{"formula": "MoTe2", "case": "neutral Mo vacancy in a sheet, 36-atom cell", "xc": "GGA-PBE", "geometric thickness (center to center of the outermost atoms) [angstrom]": 4.176, "mean outward relaxation of the nearest neighbours around the defect [angstrom]": -0.024, "maximum host-atom displacement Δr_max [angstrom]": 0.446}
{"formula": "brucite MgH2O2", "sg": "#164", "case": "two-dimensional structure, 2 layers", "xc": "PBE+D3(BJ)", "geometric thickness (center to center of the outermost atoms) [angstrom]": 8.647, "mean interlayer spacing ⟨d⟩ [angstrom]": 4.621}
{"formula": "FeCoTe2", "case": "Cu substituting for Fe in a sheet, under +0.75% of biaxial strain in its plane, 11.1% Cu", "xc": "GGA-PBEsol", "remark": "doubtful: the cells may be in different spin or electronic states, so their differences needn't come from the stated change", "geometric thickness (center to center of the outermost atoms) [angstrom]": 3.369, "⟨d_NN⟩ (dopant site, 8-fold coordination) [angstrom]": 2.622}
{"formula": "InGaSeTe", "case": "neutral missing indium atom in a sheet, 36-atom cell", "xc": "GGA-PBEsol", "geometric thickness (center to center of the outermost atoms) [angstrom]": 5.372, "mean outward relaxation of the nearest neighbours around the defect [angstrom]": -0.833, "maximum host-atom displacement Δr_max [angstrom]": 1.283}
{"formula": "Bi2Sb2SeTe5", "case": "neutral Te-on-Sb antisite (next to 6 Te) in a sheet, 20-atom cell", "xc": "GGA-PBEsol", "geometric thickness (center to center of the outermost atoms) [angstrom]": 7.491, "mean outward relaxation of the nearest neighbours around the defect [angstrom]": 0.079, "maximum host-atom displacement Δr_max [angstrom]": 0.352}
{"formula": "GeAsSe", "case": "neutral missing arsenic atom in a sheet, 24-atom cell", "xc": "r²SCAN", "geometric thickness (center to center of the outermost atoms) [angstrom]": 3.659, "mean outward relaxation of the nearest neighbours around the defect [angstrom]": -0.011, "maximum host-atom displacement Δr_max [angstrom]": 0.855}
{"formula": "MoSeTe", "case": "neutral missing tellurium atom in a sheet, 36-atom cell", "xc": "GGA-PBEsol", "geometric thickness (center to center of the outermost atoms) [angstrom]": 3.658, "mean outward relaxation of the nearest neighbours around the defect [angstrom]": -0.060, "maximum host-atom displacement Δr_max [angstrom]": 0.157}
{"formula": "SiGeS2Se2", "case": "Sb substituting for Ge in a sheet, 16.7% Sb", "xc": "GGA-PBEsol", "geometric thickness (center to center of the outermost atoms) [angstrom]": 2.918, "⟨d_NN⟩ (dopant site, 6-fold coordination) [angstrom]": 2.609, "change in the in-plane area per atom [%]": 1.685}
{"formula": "TaMoS4", "case": "iron dopant on a molybdenum site in a sheet, 16.7% Fe", "xc": "GGA-PBEsol", "remark": "doubtful", "geometric thickness (center to center of the outermost atoms) [angstrom]": 3.132, "⟨d_NN⟩ (dopant site, 6-fold coordination) [angstrom]": 2.293, "change in the in-plane area per atom [%]": -0.938}
{"formula": "GaSe", "case": "neutral Se-on-Ga antisite in a sheet, 36-atom cell", "xc": "GGA-PBEsol", "geometric thickness (center to center of the outermost atoms) [angstrom]": 4.922, "mean outward relaxation of the nearest neighbours around the defect [angstrom]": 0.209, "maximum host-atom displacement Δr_max [angstrom]": 0.244}
{"formula": "yttrium monochloride (YCl)", "case": "sulfur dopant on a chlorine site in a sheet, 25% S", "xc": "GGA-PBEsol", "geometric thickness (center to center of the outermost atoms) [angstrom]": 6.115, "⟨d_NN⟩ (dopant site, 3-fold coordination) [angstrom]": 2.580, "change in the in-plane area per atom [%]": 7.597}
{"formula": "lithium hydroxide (LiOH)", "sg": "#129", "case": "two-dimensional structure, 2 layers", "xc": "r²SCAN+D3(BJ)", "geometric thickness (center to center of the outermost atoms) [angstrom]": 7.766, "mean interlayer spacing ⟨d⟩ [angstrom]": 4.161}
{"formula": "Rb2CaH4", "case": "thin film exposing the (001) face, about 15 Å thick, with Br for the outermost H", "xc": "GGA-PBEsol", "geometric thickness (center to center of the outermost atoms) [angstrom]": 13.12, "separation between a replacement atom and the closest atom in the rest of the thin film [angstrom]": 2.925}
{"formula": "HAlO2", "sg": "Cmc21", "case": "sheet, 1 layer", "xc": "PBE+D3(BJ)", "geometric thickness (center to center of the outermost atoms) [angstrom]": 5.293, "unit-cell parameter a [angstrom]": 2.891, "cell parameter along the b axis [angstrom]": 3.658}
{"formula": "titanium diselenide (TiSe2)", "case": "hafnium dopant on a titanium site in a sheet, 14.3% Hf", "xc": "GGA-PBE", "geometric thickness (center to center of the outermost atoms) [angstrom]": 3.153, "⟨d_NN⟩ (dopant site, 6-fold coordination) [angstrom]": 2.657, "change in the in-plane area per atom [%]": 2.153}
{"formula": "MnP2GeSe6", "case": "neutral missing selenium atom in a sheet, 30-atom cell", "xc": "GGA-PBEsol", "geometric thickness (center to center of the outermost atoms) [angstrom]": 3.554, "maximum host-atom displacement Δr_max [angstrom]": 0.411}